First-principles data

Compound; Symmetry; Functional; Result
K2ZrSi2O7; P21/c; DFT (r2SCAN); "density-of-states mass of conduction electrons 1.8 m0; conduction-band effective DOS at room temperature 6.3e+19 cm^-3; energy of the next conduction band above the lowest one 0.00 eV; hole effective mass m_p* 2.3 m0; valence-band density-of-states effective mass 2.8 m0; N_V (300 K) 1.2e+20 cm^-3"
Tl3Cd2SbO6; C2/m; DFT (r2SCAN); "density-of-states mass of conduction electrons 0.31 m0; conduction-band effective DOS at room temperature 4.4e+18 cm^-3; energy of the next conduction band above the lowest one 1.73 eV; hole effective mass m_p* 0.78 m0; valence-band density-of-states effective mass 1.5 m0; N_V (300 K) 4.7e+19 cm^-3"
Rb4NiF6; R-3c; r²SCAN+U; "density-of-states mass of conduction electrons 0.56 m0; conduction-band effective DOS at room temperature 1e+19 cm^-3; spacing of the two lowest conduction bands in the spin channel of the CBM 0.08 eV; energy separation to the opposite-spin conduction band minimum 0.04 eV; valence-band density-of-states effective mass 19 m0; N_V (300 K) 2.1e+21 cm^-3"
SrCaGe2N4; I-4; DFT (r2SCAN); "density-of-states mass of conduction electrons 0.32 m0; conduction-band effective DOS at room temperature 4.5e+18 cm^-3; energy of the next conduction band above the lowest one 0.97 eV; hole effective mass m_p* 1.2 m0; valence-band density-of-states effective mass 1.5 m0; N_V (300 K) 4.8e+19 cm^-3"
HgCd(CO3)2; C2/c; DFT (r2SCAN); "density-of-states mass of conduction electrons 0.60 m0; conduction-band effective DOS at room temperature 1.2e+19 cm^-3; energy of the next conduction band above the lowest one 1.84 eV; hole effective mass m_p* 3.0 m0; valence-band density-of-states effective mass 5.5 m0; N_V (300 K) 3.2e+20 cm^-3"
Cs3Ho2TmSe6; C2/m; r²SCAN+rVV10; "density-of-states mass of conduction electrons 1.1 m0; conduction-band effective DOS at room temperature 3e+19 cm^-3; energy of the next conduction band above the lowest one 0.52 eV; hole effective mass m_p* 0.75 m0; valence-band density-of-states effective mass 1.5 m0; N_V (300 K) 4.5e+19 cm^-3"
EuGa3(BO3)4; C2; DFT (r2SCAN); "density-of-states mass of conduction electrons 11 m0; conduction-band effective DOS at room temperature 8.9e+20 cm^-3; spacing of the two lowest conduction bands in the spin channel of the CBM 4.92 eV; energy separation to the opposite-spin conduction band minimum 3.95 eV; hole effective mass m_p* 3.0 m0; valence-band density-of-states effective mass 2.0 m0"
LiLaOTe; P4/nmm; DFT (r2SCAN); "density-of-states mass of conduction electrons 3.3 m0; conduction-band effective DOS at room temperature 1.5e+20 cm^-3; energy of the next conduction band above the lowest one 0.00 eV; hole effective mass m_p* 0.59 m0; valence-band density-of-states effective mass 3.2 m0; N_V (300 K) 1.5e+20 cm^-3"
Ca3Cu3(AsO4)4; P21/c; DFT (r2SCAN); "density-of-states mass of conduction electrons 9.3 m0; conduction-band effective DOS at room temperature 7.1e+20 cm^-3; spacing of the two lowest conduction bands in the spin channel of the CBM 0.00 eV; energy separation to the opposite-spin conduction band minimum 0.02 eV; hole effective mass m_p* 8.0 m0; valence-band density-of-states effective mass 6.5 m0"
TaMoO4; Cmmm; r²SCAN+U; "density-of-states mass of conduction electrons 1.1 m0; conduction-band effective DOS at room temperature 3.1e+19 cm^-3; spacing of the two lowest conduction bands in the spin channel of the CBM 0.92 eV; hole effective mass m_p* 2.2 m0; valence-band density-of-states effective mass 3.9 m0; N_V (300 K) 2e+20 cm^-3"
Ra2Sc2O5; Pbam; DFT (r2SCAN); "density-of-states mass of conduction electrons 1.2 m0; conduction-band effective DOS at room temperature 3.4e+19 cm^-3; energy of the next conduction band above the lowest one 0.02 eV; hole effective mass m_p* 4.2 m0; valence-band density-of-states effective mass 6.0 m0; N_V (300 K) 3.7e+20 cm^-3"
C14H20Cl4N2O4U; P-1; r²SCAN+rVV10; "density-of-states mass of conduction electrons 29 m0; conduction-band effective DOS at room temperature 3.9e+21 cm^-3; energy of the next conduction band above the lowest one 0.15 eV; hole effective mass m_p* 33 m0; valence-band density-of-states effective mass 13 m0; N_V (300 K) 1.2e+21 cm^-3"
Ca2SeF2; I4/mmm; DFT (r2SCAN); "density-of-states mass of conduction electrons 1.5 m0; conduction-band effective DOS at room temperature 4.5e+19 cm^-3; energy of the next conduction band above the lowest one 0.63 eV; hole effective mass m_p* 0.73 m0; valence-band density-of-states effective mass 5.6 m0; N_V (300 K) 3.3e+20 cm^-3"
AuScS2; P2/c; DFT (r2SCAN); "density-of-states mass of conduction electrons 1.1 m0; conduction-band effective DOS at room temperature 2.9e+19 cm^-3; energy of the next conduction band above the lowest one 0.00 eV; hole effective mass m_p* 0.62 m0; valence-band density-of-states effective mass 1.1 m0; N_V (300 K) 3e+19 cm^-3"
CsLiRe2O8; P-3m1; DFT (r2SCAN); "density-of-states mass of conduction electrons 15 m0; conduction-band effective DOS at room temperature 1.4e+21 cm^-3; energy of the next conduction band above the lowest one 0.00 eV; hole effective mass m_p* 5.7 m0; valence-band density-of-states effective mass 6.9 m0; N_V (300 K) 4.6e+20 cm^-3"
LiBe4P3; R-3m; DFT (r2SCAN); "density-of-states mass of conduction electrons 2.9 m0; conduction-band effective DOS at room temperature 1.3e+20 cm^-3; energy of the next conduction band above the lowest one 0.24 eV; hole effective mass m_p* 0.65 m0; valence-band density-of-states effective mass 1.2 m0; N_V (300 K) 3.3e+19 cm^-3"
Ba2TeBr2; P-3m1; r²SCAN+rVV10; "density-of-states mass of conduction electrons 1.3 m0; conduction-band effective DOS at room temperature 3.7e+19 cm^-3; energy of the next conduction band above the lowest one 1.33 eV; hole effective mass m_p* 2.5 m0; valence-band density-of-states effective mass 5.6 m0; N_V (300 K) 3.3e+20 cm^-3"
C9H18N2O3S; P21; r²SCAN+rVV10; "density-of-states mass of conduction electrons 19 m0; conduction-band effective DOS at room temperature 2e+21 cm^-3; energy of the next conduction band above the lowest one 0.00 eV; hole effective mass m_p* 8.0 m0; valence-band density-of-states effective mass 5.7 m0; N_V (300 K) 3.4e+20 cm^-3"
Ca3SeS2; P-3m1; DFT (r2SCAN); "density-of-states mass of conduction electrons 1.1 m0; conduction-band effective DOS at room temperature 2.8e+19 cm^-3; energy of the next conduction band above the lowest one 1.66 eV; hole effective mass m_p* 0.86 m0; valence-band density-of-states effective mass 1.3 m0; N_V (300 K) 3.9e+19 cm^-3"
KTl2MnBr6; P-1; r²SCAN+U+rVV10; "density-of-states mass of conduction electrons 2.3 m0; conduction-band effective DOS at room temperature 8.5e+19 cm^-3; spacing of the two lowest conduction bands in the spin channel of the CBM 3.56 eV; energy separation to the opposite-spin conduction band minimum 2.86 eV; hole effective mass m_p* 2.5 m0; valence-band density-of-states effective mass 2.2 m0"
C5H8N6O; P-1; r²SCAN+rVV10; "density-of-states mass of conduction electrons 4.3 m0; conduction-band effective DOS at room temperature 2.3e+20 cm^-3; energy of the next conduction band above the lowest one 0.29 eV; hole effective mass m_p* 5.6 m0; valence-band density-of-states effective mass 9.7 m0; N_V (300 K) 7.6e+20 cm^-3"
RbNdSiSe4; P21/m; r²SCAN+rVV10; "density-of-states mass of conduction electrons 1.8 m0; conduction-band effective DOS at room temperature 6e+19 cm^-3; energy of the next conduction band above the lowest one 0.46 eV; hole effective mass m_p* 0.79 m0; valence-band density-of-states effective mass 1.7 m0; N_V (300 K) 5.3e+19 cm^-3"
C21H16O3; P21; r²SCAN+rVV10; "density-of-states mass of conduction electrons 10 m0; conduction-band effective DOS at room temperature 8.3e+20 cm^-3; energy of the next conduction band above the lowest one 0.00 eV; hole effective mass m_p* 10 m0; valence-band density-of-states effective mass 7.0 m0; N_V (300 K) 4.6e+20 cm^-3"
Tl4NpSe4; C2/m; r²SCAN+rVV10; "density-of-states mass of conduction electrons 6.2 m0; conduction-band effective DOS at room temperature 3.9e+20 cm^-3; spacing of the two lowest conduction bands in the spin channel of the CBM 0.01 eV; energy separation to the opposite-spin conduction band minimum 0.70 eV; hole effective mass m_p* 0.69 m0; valence-band density-of-states effective mass 0.51 m0"